Computed values

Li4I3Br (I-42m) by r²SCAN+rVV10 → total magnetic moment per atom 0.0 μB per atom
orthorhombic PH3 (Pnma, #62) by r²SCAN+D4 → total magnetic moment per atom 0.0 μB per atom
cubic Re3Os (Pm-3m, #221) by GGA-PBE → total magnetic moment per atom 0.0 μB per atom
rhombohedral Ca2Ge2ICl5 (R-3m, #166) by r²SCAN+rVV10 → total magnetic moment per atom 0.0 μB per atom
tetragonal K3FeO4 (I-42m, #121) by r²SCAN → total magnetic moment per atom 0.0 μB per atom
orthorhombic Li5SiP3 (Imm2, #44) by r²SCAN → total magnetic moment per atom 0.0 μB per atom
orthorhombic CsCu2H3 (Cmcm, #63) by r²SCAN → total magnetic moment per atom 0.0 μB per atom
trigonal AgAlS2 (P3m1, #156) by GGA-PBE → total magnetic moment per atom 0.0 μB per atom
rhombohedral VSiC2 (R-3m, #166) by r²SCAN → total magnetic moment per atom 0.2 μB per atom
rhombohedral Y(IO3)2Cl (R-3m, #166) by r²SCANh → total magnetic moment per atom 0.0 μB per atom
CrVO4 (Cc) by r²SCAN+U+rVV10 → total magnetic moment per atom 0.5 μB per atom
monoclinic Hf3BN (P21/m, #11) by r²SCAN → total magnetic moment per atom 0.0 μB per atom
monoclinic CrV4O5 (C2/m, #12) by r²SCAN+U → total magnetic moment per atom 0.0 μB per atom
tetragonal YPt2Ga2 (P4/nmm, #129) by r²SCAN → total magnetic moment per atom 0.0 μB per atom
cubic Rb2TlAlH6 (Fm-3m, #225) by r²SCAN → total magnetic moment per atom 0.0 μB per atom
trigonal MnInSn2Te2 (P-3m1, #164) by r²SCAN+rVV10 → total magnetic moment per atom 0.0 μB per atom